Formula; Symmetry; Method; Remark; Ti₂PtNiSi₂–Ti₂PdNiSi₂ mixing energy (Pmc21 endmembers as reference) [meV per atom]
Ni2 Pd1 Pt1 Si4 Ti4; Pm; DFT (LDA); doubtful: it includes the strain energy of another functional's geometry; -0.089